First-principles data

| Crystal | Theory | Remark | log10 of the first-order rate coefficient at the high-pressure limit, in s⁻¹, at 200 °C | log10 of the first-order rate coefficient at the high-pressure limit, in s⁻¹, at 300 °C | log10 of the first-order rate coefficient at the high-pressure limit, in s⁻¹, at 400 °C |
|---|---|---|---|---|---|
| the gas-phase reaction V(NtBu)(NMe2)3 → V(NtBu)H(NMe2)2 + MeN=CH2 | transition-state theory on CCSD(T)//PBE0-D3(BJ) | not checked against measurements | -8.2 | -4.5 | -1.9 |
| gas-phase reaction Li(NEtMe) → LiH + MeN=CHMe | transition-state theory on PBE0-D3(BJ) | not checked against measurements; the saddle lies below the separated products | 1.5 | 4.3 | 6.2 |
| gas-phase reaction SiH3(OMe) → SiH4 + HCHO | transition-state theory on PBE0-D3(BJ) | not checked against measurements | -20.1 | -14.4 | -10.3 |
| gas-phase reaction InH2(OEt) → InH + EtOH | transition-state theory on ωB97M-V//PBE0-D3(BJ) | not checked against measurements | -7.7 | -4.0 | -1.5 |
| gas-phase reaction Bi(OEt)3 → Bi(OH)(OEt)2 + C2H4 | transition-state theory on PBE0-D3(BJ) | not checked against measurements | -13.8 | -9.0 | -5.6 |
| the gas-phase reaction B(tBu)3 → BH(tBu)2 + Me2C=CH2 | transition-state theory on ωB97M(2)//PBE0-D3(BJ) | not checked against measurements | -1.3 | 1.2 | 3.0 |
| gas-phase reaction AsH2(NHMe) → AsH3 + HN=CH2 | transition-state theory on r²SCAN-D4//PBE0-D3(BJ) | not checked against measurements | -14.0 | -9.3 | -5.9 |
| the gas-phase reaction P(NMe2)3 → PH(NMe2)2 + MeN=CH2 | transition-state theory on r²SCAN-D4//PBE0-D3(BJ) | not checked against measurements | -13.4 | -8.6 | -5.3 |
| gas-phase reaction Ti(iPr)(OMe)3 → TiH(OMe)3 + propene | transition-state theory on PBE0-D3(BJ) | not checked against measurements | -4.1 | -1.1 | 1.0 |
| gas-phase reaction Bi(NiPr2)3 → Bi(NHiPr)(NiPr2)2 + propene | transition-state theory on PBE0-D3(BJ) | not checked against measurements | -12.2 | -7.7 | -4.5 |
| the gas-phase reaction Hf(NiPr2)(OMe)3 → Hf(NHiPr)(OMe)3 + propene | transition-state theory on ωB97M-V//PBE0-D3(BJ) | not checked against measurements | -18.1 | -12.6 | -8.7 |
| the gas-phase reaction Si(NHEt)(NMe2)3 → SiH(NMe2)3 + HN=CHMe | transition-state theory on PBE0-D3(BJ) | not checked against measurements | -21.8 | -15.7 | -11.4 |
| gas-phase reaction TaCl4(OiPr) → TaHCl4 + Me2CO | transition-state theory on PBE0-D3(BJ) | not checked against measurements; the saddle lies below the separated products; a structure keeps a stray imaginary mode | -5.5 | -2.2 | 0.1 |
| gas-phase reaction Sc(tBu)3 → ScH(tBu)2 + Me2C=CH2 | transition-state theory on PBE0-D3(BJ) | not checked against measurements; the saddle lies below the separated products | 5.0 | 6.5 | 7.6 |
| the gas-phase reaction InH2(OEt) → InH2(OH) + C2H4 | transition-state theory on PBE0-D3(BJ) | not checked against measurements | -13.9 | -9.1 | -5.7 |
| gas-phase reaction Zr(NMe2)3(OiPr) → Zr(NMe2)3(OH) + propene | transition-state theory on ωB97M-V//PBE0-D3(BJ) | not checked against measurements | -16.9 | -11.6 | -7.8 |